First-principles data

Compound	Symmetry	Method	Result
O12Tl2W3Zr	R-3m	r2SCAN meta-GGA	mean Bader basin volume (Tl) 34.0 Å³; mean Bader basin volume (Zr) 10.1 Å³; mean Bader basin volume (W) 8.5 Å³; mean Bader basin volume (O) 14.7 Å³
Ba9Ca3Mo4N16	P2_1	r2SCAN meta-GGA	mean Bader basin volume (Ba) 26.3 Å³; mean Bader basin volume (Ca) 13.5 Å³; mean Bader basin volume (Mo) 11.8 Å³; mean Bader basin volume (N) 19.3 Å³
MoNbS4	Cmm2	r2SCAN+rVV10	mean Bader basin volume (Nb) 12.1 Å³; mean Bader basin volume (Mo) 13.0 Å³; mean Bader basin volume (S) 22.2 Å³
In3IrMg2	P6_3/mmc	r2SCAN meta-GGA	mean Bader basin volume (Mg) 8.1 Å³; mean Bader basin volume (Ir) 31.8 Å³; mean Bader basin volume (In) 25.9 Å³
Au2SnZn4	P4_2/mnm	r2SCAN meta-GGA	mean Bader basin volume (Au) 22.7 Å³; mean Bader basin volume (Zn) 14.1 Å³; mean Bader basin volume (Sn) 23.6 Å³
Au6CuPt2	C2/m	r2SCAN meta-GGA	mean Bader basin volume (Pt) 16.8 Å³; mean Bader basin volume (Cu) 11.4 Å³; mean Bader basin volume (Au) 17.1 Å³
Cr2CsO8Y	P-3m1	r2SCAN meta-GGA	mean Bader basin volume (Cs) 35.9 Å³; mean Bader basin volume (Y) 12.8 Å³; mean Bader basin volume (Cr) 7.4 Å³; mean Bader basin volume (O) 18.9 Å³
CeUBr2Cl4	Pm	r2SCAN+U	mean Bader basin volume (Ce) 19.4 Å³; mean Bader basin volume (U) 20.8 Å³; mean Bader basin volume (Br) 33.7 Å³; mean Bader basin volume (Cl) 27.0 Å³
Co2MgNi2Y	Imm2	r2SCAN meta-GGA	mean Bader basin volume (Y) 14.3 Å³; mean Bader basin volume (Mg) 6.0 Å³; mean Bader basin volume (Co) 16.1 Å³; mean Bader basin volume (Ni) 16.7 Å³
AuBe	P2_13	r2SCAN meta-GGA	mean Bader basin volume (Au) 23.2 Å³; mean Bader basin volume (Be) 2.5 Å³
YPd5Ga2	I4/mmm	r2SCAN meta-GGA	mean Bader basin volume (Y) 13.6 Å³; mean Bader basin volume (Pd) 18.1 Å³; mean Bader basin volume (Ga) 11.4 Å³
Mo2NiPt8	C2/m	r2SCAN meta-GGA	mean Bader basin volume (Mo) 12.2 Å³; mean Bader basin volume (Ni) 10.4 Å³; mean Bader basin volume (Pt) 16.2 Å³